[r2SCAN] non-crystalline In-Zn oxide of metal composition In:Zn = 5:1, O atom (bonded to 3 In and 1 Zn; 3.86 Å from the defect) at interstitial H (charge +1; as a hydroxyl; nearest metals Zn at 2.5 Å, In at 2.6 Å, In at 2.7 Å, In at 2.9 Å and In at 3.1 Å) (remark: not checked against measurements; a learned potential made the glass; without the cell's charged background, about 0.2 eV higher per unit of positive charge; with the core hole its sign may differ): initial-state O 1s binding-energy shift (relative to its element's mean in the defect-free film) = 0.08 eV, initial-state O 1s binding-energy shift (relative to the same atom without the defect) = -0.08 eV
[LAK on r²SCAN geometries] non-crystalline Ga-Zn oxide of metal composition Ga:Zn = 1:2, O atom (bonded to 4 Zn; 2.87 Å from the defect) at interstitial H (charge -1; as a hydroxyl; nearest metals Zn at 2.5 Å, Zn at 2.6 Å, Ga at 2.7 Å, Zn at 2.7 Å and Ga at 2.7 Å) (remark: such values missed their lab check; a learned potential made the glass; metals trap two of the electrons, and in HSE06 such forms are almost never as stable as charge +1; includes a lasting rearrangement of the glass): quadrupole coupling C_Q of ¹⁷O = -1.84 MHz
[r²SCAN+rVV10] clean GaAs(111)A-2×2, neutral Si atom on As's site, 1.66 nm² cell (remark: a carrier lies partly on the slab's underside): mean length of the Si atom's bonds to the host (in the second atomic layer (a fourfold site)) = 2.41 Å, mean length of the Si atom's bonds to the host (in the second atomic layer (a threefold site)) = 2.39 Å, mean length of the Si atom's bonds to the host (in the fourth atomic layer) = 2.38 Å, mean length of the Si atom's bonds to the host (in the sixth atomic layer) = 2.38 Å
[r2SCAN] In vacancy near the interface of Al2O3 on cation-terminated In0.5Ga0.5As(001), In0.5Ga0.5As side of interface 2 between the lower cation-terminated In0.5Ga0.5As(001) surface and Al2O3, depth 0.3 Å, site bonded to 2 As and 3 O (remark: one site in one model; the defect moves or rebonds away from this site; includes a wider rearrangement of the stack; not converged with the cell's size; the same calculation in HSE06 missed its lab check): transition level above valence band of In0.5Ga0.5As (+1/-1) = 0.14 eV